{"formula": "gas-phase reaction TaPhF4 → TaF4 + Ph", "xc": "r²SCAN-D4//PBE0-D3(BJ)", "remark": "not checked against measurements", "bond dissociation enthalpy at 298 K [kJ mol⁻¹]": 319.1}
{"formula": "gas-phase reaction AlMe3(AsH3) → AlMe3 + AsH3", "xc": "ωB97M(2)//PBE0-D3(BJ)", "remark": "this method missed its lab check", "bond dissociation enthalpy at 298 K [kJ mol⁻¹]": 30.4}
{"formula": "gas-phase reaction SI2 → SI + I", "xc": "PBE0-D3(BJ)", "remark": "not checked against measurements; spin-orbit coupling is treated only roughly", "bond dissociation enthalpy at 298 K [kJ mol⁻¹]": 153.6, "entropy change of the reaction at 298 K and 1 bar [J/(mol K)]": 114}
{"formula": "the gas-phase reaction Ge(NHMe)4 → Ge(NHMe)3 + NHMe", "xc": "ωB97M(2)//PBE0-D3(BJ)", "remark": "not checked against measurements", "bond dissociation enthalpy at 298 K [kJ mol⁻¹]": 343.3}